Simulation summary

- yttrium bismuth molybdenum oxide YBiMoO6 (P-31c): r²SCAN main component Vzz of the EFG tensor at Mo 2.68 ×10²¹ V/m², Mo quadrupolar asymmetry parameter ηQ 0.00, magnitude of the Mo quadrupole coupling constant 1.43 MHz, frequency of the uppermost Mo NQR line 0.428 MHz, main component Vzz of the EFG tensor at O 3.85 ×10²¹ V/m², O quadrupolar asymmetry parameter ηQ 0.27
- intermetallic UNiAl (P-62m): r²SCAN main component Vzz of the EFG tensor at Al -0.53 ×10²¹ V/m², Al quadrupolar asymmetry parameter ηQ 0.78, magnitude of the Al quadrupole coupling constant 1.89 MHz, frequency of the uppermost Al NQR line 0.517 MHz
- rubidium silver selenide RbAgSe3 (C2/c): r2SCAN+rVV10 main component Vzz of the EFG tensor at Rb 2.28 ×10²¹ V/m², Rb quadrupolar asymmetry parameter ηQ 0.10, magnitude of the Rb quadrupole coupling constant 7.34 MHz, frequency of the uppermost Rb NQR line 3.68 MHz, main component Vzz of the EFG tensor at Ag -18.2 ×10²¹ V/m², Ag quadrupolar asymmetry parameter ηQ 0.03
- yttrium rhodium telluride Y5Rh2Te2 (Cmce): r2SCAN+rVV10 main component Vzz of the EFG tensor at Rh 5.10 ×10²¹ V/m², Rh quadrupolar asymmetry parameter ηQ 0.32, main component Vzz of the EFG tensor at Te 5.66 ×10²¹ V/m², Te quadrupolar asymmetry parameter ηQ 0.59
- yttrium tin arsenide Y2SnAs (R-3m): r2SCAN+rVV10 main component Vzz of the EFG tensor at Y -0.63 ×10²¹ V/m², Y quadrupolar asymmetry parameter ηQ 0.00, main component Vzz of the EFG tensor at Sn -26.8 ×10²¹ V/m², Sn quadrupolar asymmetry parameter ηQ 0.00, main component Vzz of the EFG tensor at As -0.11 ×10²¹ V/m², As quadrupolar asymmetry parameter ηQ 0.00
- Sc8Ni2Zn (C2/m): r²SCAN main component Vzz of the EFG tensor at Ni -4.02 ×10²¹ V/m², Ni quadrupolar asymmetry parameter ηQ 1, magnitude of the Ni quadrupole coupling constant 15.8 MHz, frequency of the uppermost Ni NQR line 9.10 MHz, main component Vzz of the EFG tensor at Zn 4.09 ×10²¹ V/m², Zn quadrupolar asymmetry parameter ηQ 0.26
- cesium actinium titanium oxide CsAcTiO4 (P21/m): r²SCAN main component Vzz of the EFG tensor at Cs 4.84 ×10²¹ V/m², Cs quadrupolar asymmetry parameter ηQ 0.67, magnitude of the Cs quadrupole coupling constant 0.401 MHz, frequency of the uppermost Cs NQR line 0.082 MHz, main component Vzz of the EFG tensor at Ac 24.6 ×10²¹ V/m², Ac quadrupolar asymmetry parameter ηQ 0.80
- Mn(C3H6O)2(SCN)2 (P-1): r2SCAN+rVV10 main component Vzz of the EFG tensor at S 20.7 ×10²¹ V/m², S quadrupolar asymmetry parameter ηQ 0.18, magnitude of the S quadrupole coupling constant 34.7 MHz, frequency of the uppermost S NQR line 17.4 MHz
- intermetallic ZrPt2 (I4/mmm): r²SCAN main component Vzz of the EFG tensor at Zr 0.54 ×10²¹ V/m², Zr quadrupolar asymmetry parameter ηQ 0.00, magnitude of the Zr quadrupole coupling constant 2.29 MHz, frequency of the uppermost Zr NQR line 0.688 MHz
- potassium strontium lanthanum chloride KSrLaCl6 (P-31c): r2SCAN+rVV10 main component Vzz of the EFG tensor at Cl -2.65 ×10²¹ V/m², Cl quadrupolar asymmetry parameter ηQ 0.40, magnitude of the Cl quadrupole coupling constant 5.23 MHz, frequency of the uppermost Cl NQR line 2.69 MHz
- strontium calcium rhodium phosphide SrCa2Rh6P6 (Immm): r²SCAN main component Vzz of the EFG tensor at Sr 1.66 ×10²¹ V/m², Sr quadrupolar asymmetry parameter ηQ 0.57, magnitude of the Sr quadrupole coupling constant 12.2 MHz, frequency of the uppermost Sr NQR line 1.98 MHz, main component Vzz of the EFG tensor at Ca -0.72 ×10²¹ V/m², Ca quadrupolar asymmetry parameter ηQ 0.71
- YCuGe (P63/mmc): r²SCAN main component Vzz of the EFG tensor at Ge 0.51 ×10²¹ V/m², Ge quadrupolar asymmetry parameter ηQ 0.00, magnitude of the Ge quadrupole coupling constant 2.42 MHz, frequency of the uppermost Ge NQR line 0.403 MHz